First-principles data

With HISS, we obtain for VAu [P4/mmm] a cell volume per atom of 15 Å^3/atom.
With DFT (r2SCAN), we obtain for BaAlGaSn2 [I-4m2] a cell volume per atom of 28 Å^3/atom.
Calculations on PtPdSe4 [C2/m] with HSE06+D3(BJ) yield a cell volume per atom of 19 Å^3/atom.
With DFT-PBEsol, we obtain for Cu<sub>2</sub>ZnZrSe<sub>4</sub> [No. 121] a cell volume per atom of 22 Å^3/atom.
With PET-MAD-S 1.6 (machine-learned potential), we obtain for In4Te3S [Pm] (remark: doubtful: it relaxed to a cell whose proportions differ from the given one's by over 8%) a cell volume per atom of 31 Å^3/atom.
With DFT-PBEsol, we obtain for BaCa<sub>2</sub>P<sub>2</sub> [No. 164] a cell volume per atom of 30 Å^3/atom.
With MACE-MPA-0 (machine-learned potential), we obtain for CaCdAsH [No. 186] (uniaxial strain ∥ [11-20]: +0.5%) a cell volume per atom of 21 Å^3/atom.
Calculations on ZnSiN<sub>2</sub> [No. 122] (under 3 GPa pressure) with DFT (r2SCAN) yield a cell volume per atom of 10 Å^3/atom.